## Ba3SiS4O in No. 160
r2SCAN+D3(BJ)-ATM results
static dielectric constant: 12

## KGeSb in No. 156
WC results
remark: without LO-TO splitting
highest-frequency Γ mode without LO–TO splitting: 218 cm^-1

## ScAuSe2 in R-3m
r2SCAN results
heat of formation: -1.2 eV/atom

## Ge5SSe3Te in R3m
PET-OMAD-S (machine-learned potential) results
C44: 37.00 GPa
νH: 0.263
longitudinal wave velocity of the polycrystalline aggregate: 3.697 km s⁻¹
shear sound speed (polycrystalline): 2.096 km s⁻¹
θD from the mean sound velocity: 246.6 K